First-principles data

| Compound | Functional | Average distance between Dy and its 8 nearest neighbours [angstrom] |
|---|---|---|
| M-DyNbO4 | PBEsol | 2.349 |